Simulation summary

Crystal & Case & Theory & Remark & Result \\
\hline
Mg-doped polar orthorhombic HfO$_2$ (Pca2₁) with Mg on 3.12% of cation sites and charge-compensating vacancies on 1.56% of O sites & (111) thin film under 0% biaxial strain, one quasirandom Hf$_{31}$MgO$_{63}$ supercell & DFT-PBEsol & not checked against measurements & ε$_r$^S (static, mean) 22.1; static relative permittivity ε$_r$ along the film normal at constant strain 22.4; one third of the trace of the optical dielectric tensor 5.06; static relative permittivity ε$_r$ along the long axis a at constant strain 19.7; ε$_{22}$(0), electronic plus ionic, at fixed strain 24.0; κ along the polar axis c (static, fixed strain) 22.6 \\
rutile-type TiO$_2$ & (100) film strained 25% of the way to the lattice of SnO2, space group Pnn2, the ideal rutile cell's axes, single domain at 0 K and fixed strain & DFT-PBEsol & the same calculation in r2SCAN+rVV10 missed its lab check; functionals disagree on how polar it is; the cell is polar, so this may be a frozen ferroelectric's response; undoped rutile TiO2 comes out much too soft & directionally averaged static relative permittivity ε$_r$ 161; static dielectric constant perpendicular to the film 150; static dielectric constant along a 150; static dielectric constant along b 193; c-axis static dielectric constant 139 \\
tetragonal (P42/nmc) ZrO$_2$ co-doped with Y on 3.12% and Ga on 3.12% of the cation sites, with compensating vacancies on 1.56% of the O sites & fully relaxed Zr$_{30}$YGaO$_{63}$ supercell, one special quasi-random structure & DFT-r2SCAN & the same calculation in r2SCAN+rVV10 missed its lab check & ε$_r$^S (static, mean) 45.9; smallest principal component of the clamped static dielectric tensor 19.6; middle eigenvalue of the static dielectric tensor at fixed strain 56.6; highest principal static relative permittivity at constant strain 61.5 \\
perovskite SrTiO3 with 6 Y for Sr and 6 Al for Ti in 8 formula units & one quasi-random cell, stress-free, space group Pm, pseudocubic axes a ≤ b ≤ c, single domain at 0 K and fixed strain & DFT (LDA) & the same calculation in r2SCAN+rVV10 missed its lab check; omits the quantum motion that keeps real SrTiO3 non-polar & directionally averaged static relative permittivity ε$_r$ 22.1; static dielectric constant along a 24.6; static dielectric constant along b 20.3; c-axis static dielectric constant 21.5 \\
tetragonal (P42/nmc) phase of Hf$_{0.5}$Zr$_{0.5}$O$_2$ doped with Gd on 6.25% of cation sites, with 1.56% of the O sites vacant for charge compensation & in-plane lattice fixed to the polar phase's (001) plane at +1% biaxial strain, most stable orientation of this phase, one Hf$_{15}$Zr$_{15}$Gd$_2$O$_{63}$ special quasirandom structure & DFT-PBEsol & the same calculation in r2SCAN+rVV10 missed its lab check; the tetragonal cell is distorted, and is tetragonal only on average & ε$_r$^S (static, mean) 31.8; static κ normal to the film at fixed strain, in-plane fourfold axis 37.9; smallest principal component of the clamped static dielectric tensor 22.3; middle eigenvalue of the static dielectric tensor at fixed strain 34.6; highest principal static relative permittivity at constant strain 38.5 \\
P21/c monoclinic phase of HfO$_2$ with Gd dopants at 6.25% of cation sites and charge-neutralizing O vacancies at 1.56% of sites & in-plane lattice fixed to the polar phase's (111) plane at +1% biaxial strain, most stable orientation of this phase, one Hf$_{30}$Gd$_2$O$_{63}$ special quasirandom structure & r2SCAN+rVV10 & not checked against measurements; the monoclinic phase is strongly distorted & ε$_r$^S (static, mean) 29.8; strain-clamped static permittivity along the film normal, long axis at ~55° and twofold axis at ~55° to the normal, normal within its acute angle 24.7; one third of the trace of the optical dielectric tensor 4.51; smallest principal component of the clamped static dielectric tensor 16.7; middle eigenvalue of the static dielectric tensor at fixed strain 24.4; highest principal static relative permittivity at constant strain 48.1 \\
Ba$_3$Zr$_2$O$_7$ (Ruddlesden-Popper) & stress-free, space group Cmcm, the ideal Ruddlesden-Popper cell's axes a ≤ b, single domain at 0 K and fixed strain & DFT (LDA) & functionals give different space groups & directionally averaged static relative permittivity ε$_r$ 39.2; static dielectric constant along a 46.7; static dielectric constant along b 46.7; c-axis static dielectric constant 24.3 \\
perovskite cell of 4 SrTiO$_3$ units with co-substitution of 1 Sr by La and 1 Ti by Al & lowest arrangement found, (111) film at 0% biaxial strain, space group P1, pseudocubic axes a ≤ b ≤ c, single domain at 0 K and fixed strain & r2SCAN+rVV10 with PBEsol's Born charges and ε∞ & this method missed its lab check; a very soft mode makes the permittivity uncertain normal to the film; functionals disagree on how polar it is; for one orientation of the dopants; omits the quantum motion that keeps real SrTiO3 non-polar & directionally averaged static relative permittivity ε$_r$ 131; static dielectric constant perpendicular to the film 127; static dielectric constant along a 94.8; static dielectric constant along b 239; c-axis static dielectric constant 59.5 \\
P21/c monoclinic phase of Hf$_{0.5}$Zr$_{0.5}$O$_2$ with Zn dopants at 3.12% of cation sites and charge-neutralizing O vacancies at 1.56% of sites & in-plane lattice fixed to the polar phase's (111) plane at -2% biaxial strain, most stable orientation of this phase, one Zr$_{16}$Hf$_{15}$ZnO$_{63}$ special quasirandom structure & DFT-PBEsol & not checked against measurements; the monoclinic phase is strongly distorted & ε$_r$^S (static, mean) 22.6; strain-clamped static permittivity along the film normal, long axis at ~55° and twofold axis at ~55° to the normal, normal within its acute angle 21.4; one third of the trace of the optical dielectric tensor 5.10; smallest principal component of the clamped static dielectric tensor 17.1; middle eigenvalue of the static dielectric tensor at fixed strain 21.8; highest principal static relative permittivity at constant strain 28.8 \\
P21/c monoclinic phase of ZrO$_2$ with La dopants at 6.25% of cation sites and charge-neutralizing O vacancies at 1.56% of sites & in-plane lattice fixed to the polar phase's (001) plane at +1% biaxial strain, most stable orientation of this phase, one Zr$_{30}$La$_2$O$_{63}$ special quasirandom structure & DFT (LDA) & not checked against measurements & ε$_r$^S (static, mean) 20.7; out-of-plane static permittivity at fixed strain, long axis along the film normal and twofold axis in plane 17.2; one third of the trace of the optical dielectric tensor 5.29; smallest principal component of the clamped static dielectric tensor 17.0; middle eigenvalue of the static dielectric tensor at fixed strain 22.1; highest principal static relative permittivity at constant strain 23.1 \\
monoclinic (P21/c) Hf0.5Zr0.5O2 with La on 6.25% of the cation sites, compensating vacancies on 1.56% of the O sites and uncompensated vacancies on 3.12% of the O sites & stress-free, one quasi-random Hf15Zr15La2O61 cell & DFT (LDA) & not checked against measurements; the gap is narrow, which makes responses unsure & ε$_r$^S (static, mean) 20.8; one third of the trace of the optical dielectric tensor 6.51; smallest principal component of the clamped static dielectric tensor 16.7; middle eigenvalue of the static dielectric tensor at fixed strain 21.1; highest principal static relative permittivity at constant strain 24.5 \\
Si-substituted ZrO$_2$ with the tetragonal P42/nmc structure and an Si cation fraction of 6.25% & in-plane lattice fixed to the polar phase's (001) plane at -3% biaxial strain, most stable orientation of this phase, one Zr$_{30}$Si$_2$O$_{64}$ special quasirandom structure & r2SCAN+rVV10 & this method missed its lab check; the tetragonal cell is distorted, and is tetragonal only on average & ε$_r$^S (static, mean) 28.8; out-of-plane static dielectric constant at fixed strain, with the fourfold axis along the film normal 19.4; smallest principal component of the clamped static dielectric tensor 19.1; middle eigenvalue of the static dielectric tensor at fixed strain 30.1; highest principal static relative permittivity at constant strain 37.2 \\
Sn:ZrO$_2$, monoclinic P21/c, with Sn on 6.25% of cation sites and uncompensated V_O on 3.12% of O sites & fully relaxed Zr$_{30}$Sn$_2$O$_{62}$ supercell, one special quasi-random structure & DFT (LDA) & not checked against measurements & ε$_r$^S (static, mean) 20.9; one third of the trace of the optical dielectric tensor 5.57; smallest principal component of the clamped static dielectric tensor 17.4; middle eigenvalue of the static dielectric tensor at fixed strain 21.7; highest principal static relative permittivity at constant strain 23.7 \\
monoclinic (P21/c) HfO2 with Ti on 6.25% of the cation sites & clamped to the polar phase's (111) plane at -1% biaxial strain, in its own lowest orientation, one quasi-random Hf30Ti2O64 cell & DFT (LDA) & not checked against measurements; the monoclinic phase is strongly distorted & ε$_r$^S (static, mean) 22.3; strain-clamped static permittivity along the film normal, long axis at ~55° and twofold axis at ~55° to the normal, normal within its acute angle 20.5; one third of the trace of the optical dielectric tensor 5.09; smallest principal component of the clamped static dielectric tensor 15.6; middle eigenvalue of the static dielectric tensor at fixed strain 21.6; highest principal static relative permittivity at constant strain 29.6 \\
La,Al-codoped m-Hf$_{0.5}$Zr$_{0.5}$O$_2$ (P21/c), 3.12% La and 3.12% Al per cation site, compensating V_O on 1.56% of O sites & fully relaxed Hf$_{15}$Zr$_{15}$LaAlO$_{63}$ supercell, one special quasi-random structure & DFT-HSE06 & - & ε$_r$^S (static, mean) 19.0; smallest principal component of the clamped static dielectric tensor 16.4; middle eigenvalue of the static dielectric tensor at fixed strain 19.9; highest principal static relative permittivity at constant strain 20.7 \\
tetragonal (P42/nmc) ZrO2 with Ga on 3.12% of the cation sites, Sc on 3.12% of the cation sites and compensating vacancies on 1.56% of the O sites & stress-free, one quasi-random Zr30GaScO63 cell & DFT-r2SCAN & the same calculation in r2SCAN+rVV10 missed its lab check & ε$_r$^S (static, mean) 49.9; smallest principal component of the clamped static dielectric tensor 19.4; middle eigenvalue of the static dielectric tensor at fixed strain 59.8; highest principal static relative permittivity at constant strain 70.4 \\